Calculated properties

crystal	space group	case	method	remark	Seebeck coefficient α for a doping density of 1e+18/cm³ at 900 K [uV/K]	Seebeck coefficient α for a doping density of 1e+19/cm³ at 900 K [uV/K]	Seebeck coefficient α for a doping density of 1e+20/cm³ at 900 K [uV/K]	Seebeck coefficient α for a doping density of 1e+21/cm³ at 900 K [uV/K]
Sr-celsian (strontium aluminosilicate)	C2/c, monoclinic	p-type conduction	r²SCAN with spin–orbit coupling	The holes are so heavy that they may hop rather than move in bands, which the calculation assumes	827	628	430	235
CaAl2C2	P-3m1, trigonal	n-type conduction	r²SCAN with spin–orbit coupling	The undoped crystal's own electrons and holes change the coefficient by 10 μV/K or more up to 10¹⁸ per cm³ at 900 K, and the second set's often at heavier doping and lower temperature too. Those values hang on the gap, and on giving electrons and holes the same relaxation time. r2SCAN usually makes a gap too narrow. HSE06 gives these bands a gap of 1.59 eV	-631	-466	-271	-101